First-principles data

Q: What does PBE give for Mg2Zn4SSe5 [P3m1, #156] (biaxial ε∥ = +1.6%, (0001) plane)?
A: The lattice constant a is 4.137 Å, the lattice constant c is 19.91 Å, the density is 4.147 g/cm³, the mean distance to the nearest neighbour is 2.487 Å, the shortest distance from Mg to its first shell of neighbours is 2.556 Å and the longest distance from Mg to its first shell of neighbours is 2.605 Å.

Q: What does PBEsol give for MgZrTa2O8 [Cm, #8]?
A: The calculated band gap is 3.20 eV.

Q: What does r2SCAN+D3(BJ) give for Sn2S3Se [Cm, #8] (biaxial ε∥ = +1.5%, (100) plane)?
A: The volume is 24.3 Å³/atom.

Q: What does PBE0@PBE give for t-hafnium oxide?
A: The calculated smallest direct gap is 7.329 eV.
Experiment gives HfO2 (phase not stated) a smallest direct gap of 5.9 eV.

Task: estimate the PBE result for FeCoNi2 [Pmm2] (-3% biaxial strain in the (001) plane).
Answer: calculated band gap 0.00 eV

Task: estimate the SevenNet-0 (machine-learned potential) result for Nb2VRu3Si3 [Amm2] (remark: without LO-TO splitting).
Answer: top optical phonon 438 cm-1

Task: estimate the MACE-MPA-0+D3(BJ) (machine-learned potential) result for BiSb3SeTe5 [R3m, #160].
Answer: bulk modulus 36 GPa

Q: What does PBE+D3(BJ) give for GaB3N3As [Pmm2, #25]?
A: The density is 3.707 g/cm³, the mean distance to the nearest neighbour is 1.566 Å, the lattice constant a is 2.850 Å, the lattice constant b is 6.722 Å, the lattice constant c is 5.123 Å and the mean distance from the As site to its 3 nearest neighbours is 1.865 Å.

Q: What does PBEsol give for RhIr3O8 [Cmmm, #65] (+3.38% shear deformation between [001] and [010])?
A: The density of states within about 0.4 eV of the Fermi level is 0.480 states/eV per atom, the energy relative to the unstrained cell is 4.117 meV/atom and the shear stress is 3.693 GPa.

Task: estimate the PBEsol result for YScAlN3 [Imm2, #44].
Answer: calculated smallest direct gap 1.033 eV

Task: estimate the PBE result for NiZnSSe [Cm, #8].
Answer: density 4.965 g/cm³, mean distance to the nearest neighbour 2.312 Å, lattice constant a 6.617 Å, lattice constant b 3.842 Å, lattice constant c 6.554 Å and β of the conventional cell 109.3 °

Q: What does PBEsol give for Mg2TiSiO6 [R3, #146]?
A: The calculated smallest direct gap is 3.501 eV.

Q: What does SevenNet-l3i5 (machine-learned potential) give for Sr2HfNbO6 [P4/mmm]?
A: The lowest optical phonon at the zone centre (negative if imaginary) is 31.97 cm⁻¹.

Q: What does PBE give for Mn3Co3Pt2 [P-4m2, #115]?
A: The net moment is 1.81 μB/atom.

Task: estimate the PBEsol result for HfZr2Nb2C2N3 [Imm2, #44] (+2.4% [100] uniaxial strain, lateral dimensions fixed).
Answer: density of states within about 0.2 eV of the Fermi level 0.330 states/eV per atom, energy relative to the unstrained cell 9.979 meV/atom and uniaxial stress, positive in tension 11.62 GPa

Q: What does LDA give for CdHgZnSe3 [Imm2, #44] (remark: without LO-TO splitting)?
A: The top optical phonon is 211 cm-1.

Q: What does SevenNet-0+D3(BJ) (machine-learned potential) give for Pb3ZrTi2O9 [Pmm2, #25] (under biaxial strain of +2% in the (001) plane, other dimensions fixed)?
A: The energy relative to the unstrained cell is 9.512 meV/atom and the mean in-plane stress, positive in tension is 5.255 GPa.

Task: estimate the PET-OMAD-S (machine-learned potential) result for Ta2Nb2CN3 [I4/mmm, #139] (biaxial ε∥ = -1.5%, (001) plane).
Answer: energy relative to the unstrained cell 11.56 meV/atom and mean in-plane stress, positive in tension -11.97 GPa

Q: What does PBEsol give for Pd5Cu2 [C2/m, #12]?
A: The density of states within about 0.2 eV of the Fermi level is 1.275 states/eV per atom.

Task: estimate the PBE result for HgMgC2O6 [R-3].
Answer: energy of formation -1.52 eV/atom

Task: estimate the PET-MAD-S 1.6 (machine-learned potential) result for CdZnO2 [P3m1, #156] (biaxial ε∥ = -0.5%, (0001) plane).
Answer: volume 13.8 Å³/atom

Task: estimate the rev-vdW-DF2 result for Sn2V4C3Ge3 [P3m1, #156].
Answer: density of states within about 0.4 eV of the Fermi level 0.839 states/eV per atom, spin polarisation near the Fermi level 7.49 % and largest spin moment on one atom 1.465 μB

Q: What does PBE give for GaAl6SbAs6 [Imm2, #44]?
A: The energy of formation is -0.40 eV/atom.

Q: What does PBE+D3 give for cubic Rb3Bi [Fm-3m] (+1.5% uniaxial strain along [111])?
A: The volume is 46.8 Å³/atom.

Q: What does PBEsol give for Pb3HgVP4 [P-43m, #215] (8 GPa) (remark: doubtful)?
A: The density of states within about 0.2 eV of the Fermi level is 0.507 states/eV per atom.

Task: estimate the r2SCAN+D4 result for InAlO2 [P4/mmm].
Answer: density of states within about 0.2 eV of the Fermi level 0.194 states/eV per atom and mean Fermi velocity 3.516 10⁵ m/s

Q: What does PBEsol give for Ba2Sc4ZrTiO12 [Pm]?
A: The mean distance from the Ti site to its 8 nearest neighbours is 2.301 Å.

Q: What does PBE+U give for BaSrCr2O6 [P63/mmc, #194]?
A: The lattice constant a is 5.640 Å and the lattice constant c is 9.330 Å.

Task: estimate the PBEsol result for TiAgIr2 [P4/mmm, #123].
Answer: density 15.33 g/cm³, mean distance to the nearest neighbour 2.724 Å, lattice constant a 3.949 Å, lattice constant c 3.752 Å and mean distance from the Ir site to its 12 nearest neighbours 2.747 Å

Task: estimate the PBE+D3(BJ) result for TiVS2Se2 [P2/m].
Answer: volume 18.2 Å³/atom

Q: What does r²SCAN give for MgZn4O5 [P3m1, #156]?
A: The hole mass (harmonic mean over directions) is 0.846 m_e.

Q: What does PBEsol give for CsYSn2O6 [I-42m, #121]?
A: The density is 6.832 g/cm³, the mean distance to the nearest neighbour is 2.191 Å, the lattice constant a is 5.684 Å, the lattice constant c is 8.354 Å and the mean distance from the Y site to its 4 nearest neighbours is 2.286 Å.